First-principles data

DFT-HSE06 predicts that Mo_Hf in m-HfO2 (charge -2, spin 1, about C1 symmetry, nucleus: O with 2 Hf at 1.98 to 2.07 Å and 1 Mo at 2.17 Å, 2.17 Å from the atom with the most spin) (remark: this charge is never the stable one) has a PAW-sphere p spin population of the atom of 0.003 electrons.

DFT-HSE06 gives La_Hf in ordered Hf0.5Zr0.5O2 (Pc) (polar orthorhombic phase, Hf and Zr in alternate (001) planes, charge +2, spin 3/2, about C1 symmetry, nucleus: O with 2 Hf at 2.14 to 2.19 Å, 1 O at 2.29 Å and 1 Zr at 2.31 Å, with the most spin) (remark: a lower, rearranged state exists; the defect's images may have set the spin's place) a PAW-sphere p spin population of the atom of 0.524 electrons.

DFT-HSE06 gives As on O's site in wurtzite ZnO (P63mc) (charge 0, spin 1/2, about Cs symmetry, nucleus: O with 4 Zn at 1.96 to 1.98 Å, 3.3 Å from the atom with the most spin, mean of 2 alike) a PAW-sphere p spin population of the atom of 0.021 electrons.

DFT-HSE06 predicts that the N_O-Si_In associate in bixbyite In2O3 (charge +1, spin 1/2, on the In site with 6 O at a mean 2.19 Å, about C1 symmetry, nucleus: O with 1 Si at 1.68 Å and 2 In at 2.47 to 2.48 Å, 2.74 Å from the atom with the most spin) (remark: this charge is never the stable one) has a PAW-sphere p spin population of the atom of 0.031 electrons.

DFT-HSE06 gives the N_O-N_O associate in alpha-quartz SiO2 (charge -1, spin 1/2, about C1 symmetry, nucleus: O with 2 Si at 1.60 to 1.63 Å, 2.68 Å from the atom with the most spin) (remark: HSE06, which gave the structure, may spread the hole too far) a PAW-sphere p spin population of the atom of 0.017 electrons.

DFT-HSE06 gives the V_N-V_Si associate in Si2N2O (Cmc2_1) (charge 0, spin 1/2, about C1 symmetry, nucleus: O with 2 Si at 1.66 Å, 3.0 Å from the atom with the most spin) a PAW-sphere p spin population of the atom of 0.007 electrons.

DFT-HSE06 predicts that interstitial O next to interstitial O in alpha-Al2O3 (R-3c) (charge +2, spin 1, about C1 symmetry, nucleus: O with 1 O at 1.31 Å and 1 Al at 1.79 Å, part of the defect, 3.4 Å from the atom with the most spin) has a PAW-sphere p spin population of the atom of 0.453 electrons.

DFT-HSE06 gives the Si_Ga-F_i associate in InGaZnO4 (P2/m) (Ga and Zn ordered in rows, charge +1, spin 1/2, about C1 symmetry, nucleus: O with 1 Ga at 1.82 Å and 1 Zn at 2.00 Å, with the most spin) (remark: a lower, rearranged state exists) a PAW-sphere p spin population of the atom of 0.532 electrons.

DFT-HSE06 gives the B_Ga-N_i associate in wurtzite GaN (P6_3mc) (charge +1, spin 1, about Cs symmetry, nucleus: N with 1 N at 1.27 Å, 1 B at 1.61 Å and 1 Ga at 2.12 Å, part of the defect and with the most spin) a PAW-sphere p spin population of the atom of 0.568 electrons.

DFT-HSE06 gives Fe_Ga in monoclinic Ga2O3 (charge +1, spin 2, on the Ga site with 6 O at a mean 2.00 Å, about C1 symmetry, nucleus: O with 1 Fe at 1.87 Å and 2 Ga at 1.88 Å, 1.87 Å from the atom with the most spin) (remark: the ground state is unsure) a PAW-sphere p spin population of the atom of 0.033 electrons.

DFT-HSE06 predicts that the Si_N-H_i associate in β-Si3N4 (charge +1, spin 1/2, on the N site with 3 Si at a mean 1.74 Å, about Cs symmetry, nucleus: N with 3 Si at 1.75 to 1.77 Å, 2.57 Å from the atom with the most spin, mean of 2 alike) (remark: this charge is never the stable one) has a PAW-sphere p spin population of the atom of 0.081 electrons.

DFT-HSE06 predicts that C on Al's site in wurtzite AlN (P63mc) (charge 0, spin 1/2, about Cs symmetry, nucleus: N with 1 C at 1.48 Å and 3 Al at 1.94 to 2.03 Å, 1.48 Å from the atom with the most spin) has a PAW-sphere p spin population of the atom of -0.001 electrons.

DFT-HSE06 gives N_O in m-ZrO2 (charge 0, spin 1/2, on the O site with 3 Zr at a mean 2.09 Å, about C1 symmetry, nucleus: O with 4 Zr at 2.16 to 2.27 Å, 2.99 Å from the atom with the most spin, mean of 2 alike) (remark: this charge is never the stable one) a PAW-sphere p spin population of the atom of 0.010 electrons.